SevenNet-l3i5 (machine-learned potential) gives SnSiO$_{4}$ (Cmmm) a VRH shear modulus G of 122.0 GPa and a Young's modulus (Voigt–Reuss–Hill average) of 308.0 GPa.
GGA-PBE gives Ge$_{2}$ZrTiO$_{6}$ (P4/mmm) (remark: doubtful: it includes the strain energy of another functional's geometry) a formation enthalpy of -1.99 eV atom⁻¹.
r²SCAN gives α-B (R-3m) (-0.8% biaxial strain in the (10-10) plane) an electron effective mass of 0.65 m₀. Experiment gives unstrained B (β-rhombohedral, R-3m) an electron mass of 4.5 m_e.
GGA-PBEsol predicts that FeCo (R$\bar{3}$m) (+1.5% strain along the [0001] axis, no transverse cell relaxation) has a mean Fermi velocity ⟨v$_{F}$⟩ of 2.763 10⁵ m/s, a maximum atom-resolved spin moment of 2.388 Bohr magnetons, an energy difference ΔE with respect to the unstrained lattice of 2.262 meV per atom and a uniaxial stress σ (positive in tension) of 5.261 GPa. As measured, unstrained FeCo (CuZn type, Pm-3m) has an ordered moment of 3 μB (for Fe, ordered state).
GGA-PBE gives NbTi$_{3}$O$_{8}$ (P2/m) ((100)-plane biaxial strain: -3%) an average volume per atom of 10.7 Å³/atom.
PET-OMat-S (machine-learned potential) predicts that Zn$_{2}$SSe (P3m1) (under an applied pressure of 1 GPa) has an average volume per atom of 21.6 Å³/atom.
GGA-PBE predicts that InAlP2 (R3m) (+1% biaxial strain in the (0001) plane) has a m$_{h}$* (harmonic average over directions) of 0.292 m₀, an energy difference ΔE with respect to the unstrained lattice of 2.180 meV per atom and an average of the two in-plane principal stresses (tension taken as positive) of 1.462 GPa.
r²SCAN predicts that CeCsO$_{2}$ (P4/mmm) (+1% uniaxial strain parallel to [001]) (remark: doubtful: the run may have ended in a false, metastable or unconverged electronic or spin state) has a density of electronic states g(E) within roughly 0.2 eV on either side of the Fermi level of 0.912 states/eV per atom, a mean Fermi velocity ⟨v$_{F}$⟩ of 1.501 10⁵ m/s, a degree of spin polarisation around E$_{F}$ of 74.37 % and a maximum atom-resolved spin moment of 0.331 Bohr magnetons.